DFT results

Na18PtV5Cl36 (P-1) by HSE06 => density 2.13 g/cm³, energy above competing phases 6 meV/atom
CuCrO4 (Imma) by r2SCAN+U => density 4.13 g/cm³, energy above competing phases 39 meV/atom